Calculated properties

At the transition-state theory on r2SCAN+rVV10 level, the reaction Ru(EtCp)(dmpd) → C14H19Ru* + H* (by C-H scission; Ru(EtCp)(dmpd) = (2,4-dimethylpentadienyl)(ethylcyclopentadienyl)ruthenium) at a full inhibitor layer of aniline (bound by aniline → C6H6N* + ½ H2; 1.9 per nm²), less one molecule per cell, on clean Ru(0001) surface (A = 1.57 nm², P = 10 Pa) (remark: not checked against measurements; with estimated vibrations) shows a log10(r$_{net}$ / s⁻¹) per site at 150 °C, competing reactions neglected of 4.2, a log10(r$_{net}$ / s⁻¹) per site at 250 °C, competing reactions neglected of 4.1 and a log10(r$_{net}$ / s⁻¹) per site at 350 °C, competing reactions neglected of 4.1. According to transition-state theory on ωB97M-V//r2SCAN+rVV10, the reaction O-[C4H12NSi]* + Ru(EtCp)2 → O-Ru(EtCp)* + [C4H12NSi]EtCp (Ru(EtCp)2 = bis(ethylcyclopentadienyl)ruthenium) at a full inhibitor layer of bis(dimethylamino)dimethylsilane (bound by SiMe2(NMe2)2 + H* → SiC4H12N* + C2H7N; 3.1 per nm²), less one molecule per cell, on amorphous Ta$_{2}$O$_{5}$ with 4.7 OH/nm² (A = 1.27 nm², P = 10 Pa) (remark: not checked against measurements; from a constrained structure, not a true saddle; one patch of a glass that a learned potential made; the final products' energy is unknown; the slab has a lower form; with estimated vibrations) has a log10(r$_{net}$ / s⁻¹) per site at 150 °C, competing reactions neglected of -54.5, a log10(r$_{net}$ / s⁻¹) per site at 250 °C, competing reactions neglected of -44.5 and a log10(r$_{net}$ / s⁻¹) per site at 350 °C, competing reactions neglected of -37.7.